Calculated properties

According to r2SCAN+rVV10, TeSe$_{2}$ (C2) (evaluated at temperature T = 300 K) has a κ$_{lat}$ of 2.1 W/m·K, an isotopically pure lattice thermal conductivity of 2.1 W/m·K, a lattice contribution to the thermal conductivity with 100 nm grains of 1.6 W/m·K, a thermal diffusivity due to phonons of 1.5 mm²/s, an isochoric volumetric heat capacity of 1.39 MJ/(m³ K) and a heat-capacity-weighted relative anharmonic linewidth (% of phonon frequency) of 2.2.